First-principles data

We ran PBE on a free-standing 2D crystal of GeBr2 (germanium dibromide) and found that its min. optical phonon freq. at Γ (imag. as negative) is 65.66 cm-1.
We ran Stillinger-Weber (force field) on CdHgTe2 (space group P3m1) (-0.5% uniaxial strain along [11-20]) and found that its min. optical phonon freq. at Γ (imag. as negative) is 45.26 cm-1.